Within PBE+D3(BJ), a sheet of VSn2S6 (space group C2/m) (2 layers) (remark: doubtful: the cells may differ in a second way, such as a distortion that only some of them made, so their differences needn't come from the stated change) is found to have an electronic density of states near the Fermi level (within about 0.2 eV) of 0.256 states/eV per atom and a DOS spin polarization near E_F of 92.18 %.